Calculated properties

Formula; Case; Theory; Remark; Energy of the transition state less that on the clean surface, both relative to the gas [eV]
the reaction CO2* → CO* + O* on Ru(0001) precovered with 9.8 O per nm²; 1.02 nm² cell; RPBE//rev-vdW-DF2; it binds differently on the clean surface; 0.94
reaction MoCp(CO)2(NO)* → MoCp(CO)(NO)* + CO* on Mo(110) precovered with 1.1 (Cp) per nm²; 1.75 nm² cell; RPBE//rev-vdW-DF2; "the barrier may be too high, as the path starts above the reactants' lowest state; the clean surface's value is doubtful"; 0.05